Computed values

Q: What does r²SCAN+D3(BJ) give for Sr2InO3Cl (#129)?
A: The volume is 17 Å³/atom.